{"formula": "monoclinic ordered GaSe0.5S0.5", "sg": "P2/m", "xc": "HSE06+D3(BJ)", "CBM effective mass [m0]": 0.21}
{"formula": "tetragonal Ba8SbAs3H4", "sg": "I4mm", "xc": "r2SCAN meta-GGA", "CBM effective mass [m0]": 0.28}
{"formula": "monoclinic Ra2Bi3SbO12", "sg": "C2", "xc": "r2SCAN meta-GGA", "CBM effective mass [m0]": 0.44}
{"formula": "monoclinic ordered GaSe0.75S0.25", "sg": "C2/m", "case": "atomically thin sheet, 2L", "xc": "r2SCAN-L", "CBM effective mass [m0]": 0.22}
{"formula": "monoclinic ZnIn2Se3S", "sg": "Cm", "xc": "GGA-PBEsol", "CBM effective mass [m0]": 0.12}
{"formula": "Sc2SiGeO7", "sg": "P21", "xc": "r2SCAN meta-GGA", "CBM effective mass [m0]": 2.72}
{"formula": "tetragonal Rb2HgGeSe4", "sg": "I-42m", "xc": "DFT-LDA", "CBM effective mass [m0]": 0.46}
{"formula": "Sr2VInAl2S8", "sg": "P-42m", "xc": "GGA-PBEsol", "remark": "doubtful: the gap is so narrow that the bands may be inverted", "CBM effective mass [m0]": 1.54}
{"formula": "orthorhombic ordered HfS0.5Se1.5", "sg": "Pmn2_1", "case": "atomically thin sheet, 2L", "xc": "HSE06+D3", "CBM effective mass [m0]": 0.36}
{"formula": "monoclinic ordered In0.5Al0.5P0.5Sb0.5", "sg": "Cc", "xc": "PBEsol+D3(BJ)", "CBM effective mass [m0]": 0.08}
{"formula": "WMoS2Se2", "sg": "Pmc21", "xc": "HSE12", "remark": "doubtful", "CBM effective mass [m0]": 0.60}
{"formula": "triclinic ordered Sn0.75Ge0.25SeS", "sg": "P1", "xc": "r2SCAN+D3(BJ)", "CBM effective mass [m0]": 0.29}
{"formula": "tetragonal Ca4GeS5", "sg": "I4", "xc": "r2SCAN meta-GGA", "remark": "doubtful", "CBM effective mass [m0]": 0.46}
{"formula": "monoclinic ordered Cd0.5Hg0.5Se", "sg": "C2/c", "xc": "r2SCAN meta-GGA", "CBM effective mass [m0]": 0.34}
{"formula": "monoclinic TeSe2", "sg": "C2/m", "case": "atomically thin sheet, 1 ML", "xc": "r2SCAN+D3(BJ)", "CBM effective mass [m0]": 0.32}
{"formula": "Bi4STeSe4", "sg": "Cm", "xc": "PBEsol+D3(BJ)", "CBM effective mass [m0]": 0.17}